We ran r2SCAN on ErZrSb (I4/mmm) (remark: 4f moments left out) and found that its relative change in magnetic moment per unit volumetric strain, (dM/M)/(dV/V) is 8.39 and its incompressibility K is 83.1 GPa.
We ran r2SCAN on RbYbF3 (Pm-3m) and found that its average Bader volume per Rb atom is 27.5 Å^3, its average Bader volume per Yb atom is 14.6 Å^3 and its average Bader volume per F atom is 17.2 Å^3.
When Pd2 Si1 Sr2 (Fdd2) is calculated with r2SCAN, the modulus of rigidity (G) is 25.2 GPa, the Young's modulus (Y) is 66.2 GPa, the negative ratio of transverse to axial strain is 0.31, the theoretical density is 5.88 g/cm³, the incompressibility K is 58.4 GPa and the universal anisotropy index (5G_V/G_R + K_V/K_R − 6) is 0.33.
When Mg2ZrZn6 (P6/mmm) is calculated with r2SCAN, the average Bader volume per Mg atom is 6.4 Å^3, the average Bader volume per Zr atom is 15.7 Å^3 and the average Bader volume per Zn atom is 20.2 Å^3.
We ran r2SCAN+SOC on Cs1 H7 P4 (P1) and found that its SOC-induced valence-band spin splitting is 0.00 meV and its magnitude of the conduction-band spin splitting is 3 meV.
We ran r2SCAN+rVV10 on Cs1 Mn1 S4 U1 (P21/m) and found that its unsigned on-site spin magnetic moment (Mn, w/ SOC) is 3.56 Bohr magnetons, its unsigned on-site spin magnetic moment (U, w/ SOC) is 1.73 Bohr magnetons and its net spin magnetisation including spin-orbit coupling is 5.90 μB per formula unit.
We ran r2SCAN shifted to the HSE06 gap on Al2 H6 O7 Rb2 (Aea2) and found that its threshold energy for direct absorption of 1 per micrometer is 6.78 eV, its calculated absorption onset relative to the band gap is 0.48 eV, its threshold energy for direct absorption of 10 per micrometer is 7.67 eV, its direct optical absorption coefficient α at λ = 589 nm is 0.00 per μm and its ideal solar cell efficiency for a 0.5 μm thick absorber with direct absorption only is 0.0 %.
We ran HSE06 on Ruddlesden-Popper Ba2ZrO4 and found that its calculated E_g (direct) is 4.79 eV and its calculated E_g^SOC is 4.60 eV.
We ran r2SCAN+rVV10 on Ba2 Bi3 Sr3 (P63/mcm) and found that its mean Bader effective charge Q_B of Ba is 1.19 e, its mean Bader effective charge Q_B of Sr is 1.26 e and its mean Bader effective charge Q_B of Bi is -1.98 e.
When Ca1 Cu1 O7 P2 (P21/c) is calculated with r2SCAN+U, the largest magnetic moment from the spin density integrated over an atomic sphere is 0.75 Bohr magnetons, the average spin splitting in the highest 1 eV of occupied states is 0.012 eV and the splitting between spin-up and spin-down bands averaged over the bottom 1 eV of empty states is 0.001 eV.
When Nb2V3Si (P63/mmc) is calculated with r2SCAN, the DOS at the Fermi level is 0.82 per eV per atom.
We ran r2SCAN on L21 Ni2FeGa and found that its relative change in magnetic moment per unit volumetric strain, (dM/M)/(dV/V) is 0.65 and its incompressibility K is 185 GPa.